At the PBEsol level, a two-dimensional crystal of BiSbTe$_3$ (+1% equibiaxial in-plane strain) shows a m$_h$* (harmonic average over directions) of 0.496 m0, a strain energy E$_s$ of 1.417 meV per atom and a mean normal membrane stress (tension positive) of 0.710 N/m.
At the r²SCAN+SOC level, MgCdHgSe3 (space group P3m1) shows a m$_h$* (harmonic average over directions) of 0.168 m0.
According to LDA, KHF$_2$ (space group I4/mcm, tetragonal) (+0.75% [100] uniaxial strain) (remark: doubtful) has a m$_h$* (harmonic average over directions) of 4.460 m0.
According to r2SCAN, ordered MoS$_{1.75}$Se$_{0.25}$ (space group P3m1, trigonal) has a m$_h$* (harmonic average over directions) of 0.899 m0.
According to PBE, alpha-quartz BeF$_2$ (remark: doubtful) has a m$_h$* (harmonic average over directions) of 7.349 m0.
According to PBE, W$_2$MoO$_9$ (space group Cmmm, orthorhombic) (biaxial ε$_∥$ = +1.5%, (001) plane) (remark: doubtful: the gap is so narrow that the bands may be inverted) has a m$_h$* (harmonic average over directions) of 1.928 m0.
According to PBE, tetragonal MgScTe2I (space group I-4m2, #119) has a m$_h$* (harmonic average over directions) of 1.140 m0.
According to r2SCAN, InNbO4 (space group Cmmm) (on the lattice of BiNbO4) has a m$_h$* (harmonic average over directions) of 2.350 m0.
According to PBE, NaBiO2 (space group R-3m) has a m$_h$* (harmonic average over directions) of 2.159 m0 and an energy relative to the P4mm phase of 96.29 meV per atom.
At the r2SCAN level, Cu3TeS3Cl (space group R3m) (+3% biaxial strain in the (0001) plane) shows a m$_h$* (harmonic average over directions) of 0.753 m0.
At the LDA level, alpha-Ga$_2$O$_3$ shows a m$_h$* (harmonic average over directions) of 1.358 m0.
At the mBJ level, YLuTaNbO$_8$ (space group P2, monoclinic) shows a m$_h$* (harmonic average over directions) of 2.259 m0.